With MACE-MPA-0 (machine-learned potential), we obtain for orthorhombic ZnCdSnO4 (Pmc2_1, #26) (remark: doubtful: the cell and its end members may not have kept one structure) a ΔH_mix relative to Cd2SnO4 (Pbam) and Zn2SnO4 (Pbam) of 41.53 meV atom⁻¹.